First-principles data

Calculations on In6P4SbAs [Cm] with DFT-r2SCAN yield a lowest optical phonon at the zone centre (negative if imaginary) of 35.82 cm⁻¹.